{"compound": "zircon (ZrSiO4)", "system": "temperature: 300", "observed": "thermal conductivity = 4.05 W/(m K) (zircon, single crystal, along c, 311 K, natural mineral, high vacuum apparatus)", "method": "DFT-r2SCAN", "c-axis lattice thermal conductivity at 300 K from the Boltzmann transport equation with r2SCAN [W m⁻¹ K⁻¹]": 24.16}